Fe3Ge2O8 [No. 64]
functional: HSE06
net spin moment: 0.00 μB per atom

Ta3Pt3WSe6S8 [No. 147]
functional: r²SCAN
net spin moment: 0.00 μB per atom

GeNb3N4 [R-3m]
functional: r²SCAN
net spin moment: 0.00 μB per atom

KTi6Nb3Pb3Sn2 [No. 12]
functional: r2SCAN+rVV10
net spin moment: 0.00 μB per atom